aqueous [Cu(C2H8N2)3]²⁺, octahedral, doublet, ligand bound by 6 amine N; ligand, in any protonation state: ethylenediamine by ωB97M-V/SMD//B3LYP-D4 with no outer waters -> lowest Wiberg bond order from Cu to the ligand's amine N 0.07, max. Wiberg bond order Cu···N (ligand amine) 0.21